DFT results

## MgIrH2 [P4/mmm]
DFT-PBEsol results
V/N: 9.3 Å^3/atom

## Sm$_{3}$O$_{4}$F [R$\bar{3}$m, no. 166]
DFT-r2SCAN results
V/N: 14.5 Å^3/atom

## LiCu$_{3}$Hf$_{2}$O$_{6}$ [P6$_{3}$/mcm, no. 193]
r²SCAN+U results
V/N: 12.8 Å^3/atom

## K$_{2}$LaC$_{6}$S$_{2}$ [P$\bar{3}$m1, no. 164]
DFT-r2SCAN results
V/N: 18.1 Å^3/atom